DFT results

formula	space group	theory	formation energy [eV per atom]
Y3SI7	P3m1	r2SCAN+rVV10	-1.72
rhombohedral Au2PtPd2	R-3m	r²SCAN	-0.03
CsSrBr2Cl	P4/mbm	r2SCAN+rVV10	-2.41
tetragonal In3CuLa12	P4/mmm	r²SCAN	-0.25
trigonal CaAg2C2O6	P-3	r2SCAN+rVV10	-1.53
monoclinic InSr2IO6	C2/m	r²SCAN	-1.84
hexagonal Pu3I3Cl5	P-62m	r2SCAN+U	-2.04
Tl3CrSn2Te6	C2/m	r2SCAN+rVV10	-0.33
hexagonal Ru3Mn3MgP4	P-6m2	r²SCAN	-0.68
Sc3ZrCu2	P4mm	r²SCAN	-0.12
monoclinic InPt5	C2/m	r²SCAN	-0.26
triclinic W2ZnLi2O8	P-1	r²SCAN	-2.29
La6NiIr2	P21/c	r²SCAN	-0.49
CrPd5As	P4/mmm	r²SCAN	-0.30
orthorhombic GaScSr2Te5	Cmc21	r2SCAN+rVV10	-1.41
tetragonal SnInPt2Ba	P4/nmm	r²SCAN	-0.82
Cu2GaSnTe4	I-42m	r2SCAN+rVV10	-0.18
orthorhombic ordered Cd0.75Zn0.25O	Cmmm	r²SCAN	-1.28
hexagonal Zn6Sc2Si3	P-62m	r²SCAN	-0.29
tetragonal CoFeGd2Si2	P-4m2	r²SCAN	-0.58
orthorhombic AuCu2Pd	Pmmn	r²SCAN	-0.13
tetragonal EuLi2GeO4	I-42m	r²SCAN	-2.40
orthorhombic Ir3Rh3Ti2	Pmmm	r²SCAN	-0.73
NiRhCuSn	F-43m	r²SCAN	-0.20